First-principles data

Calculations on W interstitial in a-Si3N4 (for q = +1, averaged over cells with only the lowest-energy site of each counted) with DFT (r2SCAN) (remark: a learned potential made the glass; the guest binds to a flaw of the glass in some cells) yield a Bader charge of W of 1.16 e and a net spin moment of 1 μB.